DFT results

Formula; Space group; System; Method; Remark; Result
CaCuIn2; Cmcm; r2SCAN structure, axes a < c < b; r²SCAN + Boltzmann transport with a constant mean free path; this method missed its lab check; "ordinary Hall coefficient for B ∥ a and ω_cτ ≪ 1 at 295 K (R_H < 0 for electrons) -3.14 ×10⁻¹⁰ m³/C; weak-field ordinary Hall coefficient at 295 K with the magnetic field along the b axis 3.23 ×10⁻¹⁰ m³/C; ordinary Hall coefficient R_0 in the low-field limit (T = 295 K, H ∥ c, negative for electrons) 2.58 ×10⁻¹⁰ m³/C; ordinary ⟨R_H⟩ (295 K, B → 0, orientation average) 0.891 ×10⁻¹⁰ m³/C"
L10 TiGa; P4/mmm; r2SCAN structure; PBEsol + Boltzmann transport with a constant relaxation time; the same calculation in r2SCAN missed its lab check on Hall coefficients for a constant mean free path; "ordinary Hall coefficient for B ∥ a and ω_cτ ≪ 1 at 295 K (R_H < 0 for electrons) -0.829 ×10⁻¹⁰ m³/C; ordinary Hall coefficient R_0 in the low-field limit (T = 295 K, H ∥ c, negative for electrons) -1.23 ×10⁻¹⁰ m³/C; ordinary ⟨R_H⟩ (295 K, B → 0, orientation average) -0.963 ×10⁻¹⁰ m³/C"
YPt2Si; Pnma; r2SCAN structure, axes c < b < a; LAK + Boltzmann transport with a constant mean free path; the same calculation in r2SCAN missed its lab check; "ordinary Hall coefficient for B ∥ a and ω_cτ ≪ 1 at 295 K (R_H < 0 for electrons) -3.49 ×10⁻¹⁰ m³/C; weak-field ordinary Hall coefficient at 295 K with the magnetic field along the b axis -6.47 ×10⁻¹⁰ m³/C; ordinary Hall coefficient R_0 in the low-field limit (T = 295 K, H ∥ c, negative for electrons) -4.02 ×10⁻¹⁰ m³/C; ordinary ⟨R_H⟩ (295 K, B → 0, orientation average) -4.66 ×10⁻¹⁰ m³/C"
Ga2NiY; Cmcm; r2SCAN structure, axes a < c < b; r²SCAN with spin–orbit coupling + Boltzmann transport with a constant mean free path; "the same calculation in r2SCAN missed its lab check; so anisotropic that a polycrystal's value can lie far from the mean"; "ordinary Hall coefficient for B ∥ a and ω_cτ ≪ 1 at 295 K (R_H < 0 for electrons) 0.023 ×10⁻¹⁰ m³/C; weak-field ordinary Hall coefficient at 295 K with the magnetic field along the b axis 4.73 ×10⁻¹⁰ m³/C; ordinary Hall coefficient R_0 in the low-field limit (T = 295 K, H ∥ c, negative for electrons) 2.70 ×10⁻¹⁰ m³/C; ordinary ⟨R_H⟩ (295 K, B → 0, orientation average) 2.49 ×10⁻¹⁰ m³/C"